1. Hf₂Nb₄C₃ in C2/m, monoclinic: PET-OMat-S (machine-learned potential) polycrystalline shear wave velocity 2.632 km s⁻¹, Debye characteristic temperature from elastic data 356.8 K
2. Li₆Be₃SiGe₂ in Imm2, orthorhombic: PBEsol polycrystalline shear wave velocity 4.611 km s⁻¹, Debye characteristic temperature from elastic data 656.4 K
3. Fe₄Co₈SiGe₃ in Pm3̄m, cubic: PET-OMat-S (machine-learned potential) polycrystalline shear wave velocity 2.778 km s⁻¹, Debye characteristic temperature from elastic data 409.8 K
4. CuAuInAlTe₄ in I4̄, tetragonal: PBEsol polycrystalline shear wave velocity 1.748 km s⁻¹, Debye characteristic temperature from elastic data 189.0 K
5. Mo₂WPt₆Cu₂Ni in Amm2, orthorhombic: EAM (force field) polycrystalline shear wave velocity 1.628 km s⁻¹, Debye characteristic temperature from elastic data 225.2 K
6. Cr₄CoIr₃C₂ in Cm, monoclinic: SevenNet-l3i5 (machine-learned potential) polycrystalline shear wave velocity 2.936 km s⁻¹, Debye characteristic temperature from elastic data 436.9 K
7. La₂PtSi in P2₁/m, monoclinic: r2SCAN polycrystalline shear wave velocity 1.672 km s⁻¹, Debye characteristic temperature from elastic data 188.8 K
8. VAu₈ in I4/mmm, tetragonal: PBEsol (remark: not the ground state) polycrystalline shear wave velocity 1.089 km s⁻¹, Debye characteristic temperature from elastic data 144.1 K
9. ordered In₀.₇₅Ga₀.₂₅Se in Pm3̄m, cubic: MACE-MPA-0 (machine-learned potential) polycrystalline shear wave velocity 1.778 km s⁻¹, Debye characteristic temperature from elastic data 201.7 K
10. Ru4Pt2CoNiAl8 in I4/mmm: PET-OMat-S (machine-learned potential) polycrystalline shear wave velocity 3.321 km s⁻¹, Debye characteristic temperature from elastic data 463.2 K
11. Mg2ZnV2O8 in C2/m: PET-OMAD-S+D3(BJ) (machine-learned potential) polycrystalline shear wave velocity 4.098 km s⁻¹, Debye characteristic temperature from elastic data 615.8 K
12. Al₂InGaP₃Sb in Amm2, orthorhombic: HSE06 polycrystalline shear wave velocity 3.258 km s⁻¹, Debye characteristic temperature from elastic data 375.3 K
13. Sc₄SnSe₂S in Imma, orthorhombic: PBEsol polycrystalline shear wave velocity 3.071 km s⁻¹, Debye characteristic temperature from elastic data 372.9 K
14. Mg₂Zn₄Se₄TeS in Cm, monoclinic: MACE-MPA-0 (machine-learned potential) polycrystalline shear wave velocity 2.218 km s⁻¹, Debye characteristic temperature from elastic data 252.1 K
15. RbZnI₃ in C2/m, monoclinic: PBEsol polycrystalline shear wave velocity 0.991 km s⁻¹, Debye characteristic temperature from elastic data 95.71 K
16. Y₄SiPTeSe in P2/m, monoclinic: PET-OMat-S (machine-learned potential) polycrystalline shear wave velocity 2.884 km s⁻¹, Debye characteristic temperature from elastic data 324.0 K
17. Mg₂Mo₄NiRh₅ in I4/mmm, tetragonal: MACE-MPA-0 (machine-learned potential) polycrystalline shear wave velocity 2.905 km s⁻¹, Debye characteristic temperature from elastic data 392.6 K
18. Sn₃GeS₆SeTe in Cm, monoclinic: PET-OMat-S (machine-learned potential) polycrystalline shear wave velocity 2.242 km s⁻¹, Debye characteristic temperature from elastic data 253.7 K
19. KNaLiRhH₆ in F4̄3m, cubic: r2SCAN polycrystalline shear wave velocity 3.010 km s⁻¹, Debye characteristic temperature from elastic data 451.1 K
20. SnGeCSi₅ in P222, orthorhombic: r2SCAN polycrystalline shear wave velocity 4.068 km s⁻¹, Debye characteristic temperature from elastic data 503.0 K
21. Cd₄TeSe₂S in Cm, monoclinic: SevenNet-l3i5 (machine-learned potential) polycrystalline shear wave velocity 1.575 km s⁻¹, Debye characteristic temperature from elastic data 169.1 K
22. MnPt4Co3Ni in Imm2: SevenNet-0 (machine-learned potential) polycrystalline shear wave velocity 1.900 km s⁻¹, Debye characteristic temperature from elastic data 268.7 K
23. Sr₈SiGe₃O₁₆ in P1, triclinic: SevenNet-0+D3(BJ) (machine-learned potential) polycrystalline shear wave velocity 2.910 km s⁻¹, Debye characteristic temperature from elastic data 393.6 K
24. ordered Sc₂Te₀.₇₅Se₀.₂₅ in Amm2, orthorhombic: PET-OMat-S (machine-learned potential) polycrystalline shear wave velocity 2.631 km s⁻¹, Debye characteristic temperature from elastic data 311.1 K
25. Mg₂ZnHgSSe₃ in Pm, monoclinic: MACE-MPA-0 (machine-learned potential) polycrystalline shear wave velocity 1.924 km s⁻¹, Debye characteristic temperature from elastic data 216.5 K
26. Y₂Sc₄P₂As₃Sb in Cm, monoclinic: PET-OMat-S (machine-learned potential) polycrystalline shear wave velocity 3.119 km s⁻¹, Debye characteristic temperature from elastic data 366.6 K
27. SrCoRh4P2 in Immm: r2SCAN polycrystalline shear wave velocity 2.810 km s⁻¹, Debye characteristic temperature from elastic data 379.2 K
28. ZnHg2In3P3S3 in Cm: PET-MAD-S 1.6+D3(BJ) (machine-learned potential) polycrystalline shear wave velocity 2.140 km s⁻¹, Debye characteristic temperature from elastic data 246.0 K
29. Ba₄Ca₄ZnCd₃ in Cm, monoclinic: PET-OMAD-S (machine-learned potential) polycrystalline shear wave velocity 1.479 km s⁻¹, Debye characteristic temperature from elastic data 144.2 K
30. Nb₃VAu₂ in Amm2, orthorhombic: PET-OMat-S (machine-learned potential) polycrystalline shear wave velocity 2.000 km s⁻¹, Debye characteristic temperature from elastic data 260.2 K
31. Hf₅ZrO₆ in P6̄, hexagonal: MACE-MPA-0 (machine-learned potential) polycrystalline shear wave velocity 2.030 km s⁻¹, Debye characteristic temperature from elastic data 291.3 K
32. Mn₂Fe₃Co₆Ge in Immm, orthorhombic: PET-OMat-S (machine-learned potential) polycrystalline shear wave velocity 3.240 km s⁻¹, Debye characteristic temperature from elastic data 473.1 K